Calculated properties

BaSrMgWO6 (space group F-43m, cubic) / G₀W₀@r2SCAN / calculated excess of the least direct gap over the band gap by G0W0, before the exciton 0.07 eV
BaIn4Te7 (space group Pmn21, orthorhombic) / G₀W₀@r2SCAN / calculated excess of the least direct gap over the band gap by G0W0, before the exciton 0.00 eV
chalcopyrite lithium indium diselenide / G₀W₀@r2SCAN / calculated excess of the least direct gap over the band gap by G0W0, before the exciton 0.00 eV
C15H8O2NF3 (space group Cc, monoclinic) / G₀W₀@r2SCAN / calculated excess of the least direct gap over the band gap by G0W0, before the exciton 0.00 eV